DFT results

According to HSEsol, La2Pt3InGe4 in P-4m2 has a density of states within about 0.4 eV of the Fermi level of 0.276 states/eV per atom.